{"formula": "monoclinic MgBi2O4", "sg": "C2/m", "xc": "r²SCAN", "remark": "doubtful", "electron effective mass [m₀]": 0.66}